| Crystal | Symmetry | System | Method | Total magnetic moment per atom [μB per atom] |
|---|---|---|---|---|
| NaMnO₂ | P1̄, #2 | +0.5% uniaxial strain along [001] | PBE+U | 0.00 |